Computed values

Within DFT (PBEsol), Ti substituting for V (site 1 of 2) in CaZrV2O8 (I-4m2) (1 in 6) (remark: doubtful: the moment doesn't fit the electron count, so bands are partly filled on this k-mesh) is found to have a total spin moment per cell of 0.811 μB and a largest atomic spin magnetic moment of 0.102 μB.
BGe5N8 (P1) (close pair) was studied in PBEsol+D3 (remark: doubtful: the moment doesn't fit the electron count, so bands are partly filled on this k-mesh), where its total spin moment per cell equals 1.5 μB and its largest atomic spin magnetic moment equals 0.558 μB.
Within vdW-DF-cx, the V(H)× defect (site 3 of 4) in CdCl4CuH8O4 (P-1) (36-atom cell) is found to have a total spin moment per cell of 1 μB and a largest atomic spin magnetic moment of 0.522 μB.
Within DFT (PBEsol), the Co(As)× defect in AsBiCoO5 (P-1) (32-atom cell) (remark: doubtful: the moment doesn't fit the electron count, so bands are partly filled on this k-mesh) is found to have a total spin moment per cell of 15.89 μB and a largest atomic spin magnetic moment of 2.640 μB.